Simulation summary

Formula, Space group, System, Functional, Result
LaYIr₂Ga₄, Amm2, -, r²SCAN, nearest neighbours (Ir–Ga) 2.56 Å; nearest neighbours (La–Ir) 2.86 Å; nearest neighbours (Y–Ir) 2.92 Å
C₇H₉N, Fdd2, -, r²SCAN+rVV10, formation energy -0.08 eV per atom
CdMnCr₄Se₈, F4̄3m, -, r²SCAN, nearest neighbours (Mn–Se) 2.53 Å; nearest neighbours (Cr–Se) 2.54 Å; nearest neighbours (Cd–Se) 2.59 Å
RaZn₂As₂, I4/mmm, -, HSE, theoretical least direct gap 0.95 eV; theoretical band gap with spin-orbit coupling 0.36 eV; theoretical least direct gap with spin-orbit coupling 0.84 eV
C₇H₈BiBr₃Te, P2₁/c, -, r²SCAN+rVV10, formation energy -0.16 eV per atom
Pd₉Ga₂Sn, P4/mmm, Sn-119 Mossbauer data, r²SCAN, isomer shift against CaSnO3 or SnO2 (Sn) 1.66 mm/s; quadrupole splitting (Sn) -0.05 mm/s; field gradient Vzz (Sn) 0.62 ×10²¹ V/m²; field gradient's asymmetry (Sn) 0.00
LaPd₄Bi₄, I4/m, -, r²SCAN+rVV10, volume 24.9 Å³ per atom
BaGaSn2, P21/m, -, r²SCAN, elastic constant (C46) -8.1 GPa
Y₆AsTe₃S₂, C2/m, -, r²SCAN+rVV10, mean Bader charge (Y) 1.68 e; mean Bader charge (As) -2.12 e; mean Bader charge (Te) -1.44 e; mean Bader charge (S) -1.82 e
CuPdTe₂, C2/m, -, r²SCAN, states at Fermi level with spin-orbit coupling 0.45 per eV per atom
La₅B₂N₆, C2/m, -, r²SCAN, "electrons per atom (filled shells, La 5d) 1.4; band centre from the Fermi level (filled shells, La 5d) -2.89 eV; electrons per atom (filled shells, La 4f) 0.2; band centre from the Fermi level (filled shells, La 4f) -2.28 eV; electrons per atom (filled shells, B 2p) 1.6; band centre from the Fermi level (filled shells, B 2p) -4.43 eV"
Sm3OSF5, Pm, -, r²SCAN, electron mass (along b) 0.37 m_e; electron mass (along a) 1.1 m_e; electron mass (normal to the ab plane) 1.2 m_e
Ni2Pt5Zn, Pbam, -, r²SCAN, nearest neighbours (Pt–Zn) 2.61 Å; nearest neighbours (Ni–Pt) 2.64 Å
Na₂PbRhF₈, P2/m, -, r²SCAN, electron effective mass 28.00 electron masses
ZnBeS₂, Cm, -, r²SCAN, bulk over shear modulus 1.77; longitudinal sound speed 6.69 km/s; transverse sound speed 3.80 km/s; mean sound speed 4.22 km/s; Debye temperature 491 K; minimum lattice thermal conductivity 1.2 W/(m K)
Y₅Si₂As₂, Cmce, -, r²SCAN, reflectance (450 nm) 37 %; reflectance (550 nm) 41 %; reflectance (633 nm) 43 %; reflectance (650 nm) 43 %